Simulation summary

When oxygen-site nitrogen complexed with hafnium-site lutetium in monoclinic hafnia (space group P21/c) is calculated with HSE (remark: the host may rearrange around Lu_Hf–N_O(+5); Lu_Hf–N_O(+5) may not be converged; N_O(+5) may not be converged), the binding energy Eb (Lu_Hf^0 + N_O^+5 -> (Lu_Hf–N_O)^+5, > 0 is attractive) is 1.22 eV.